Simulation summary

| compound | system | method | shortest H-Ir distance (adsorbate H, surface Ir) [Å] | shortest C-Ir distance (adsorbate C, surface Ir) [Å] | shortest O-Al distance (adsorbate O, surface Al) [Å] | shortest C-Al distance (adsorbate C, surface Al) [Å] | d(Al–C) in the adsorbate [Å] | longest intra-adsorbate C-C bond length [Å] |
|---|---|---|---|---|---|---|---|---|
| Al(CH3CH(CH2)CH3)2(acac) adsorbed on Al/Ir-terminated IrAl(110) | acac: acetylacetonate | rev-vdW-DF2 | 1.90 | 2.17 | 1.89 | 2.54 | 1.98 | 1.54 |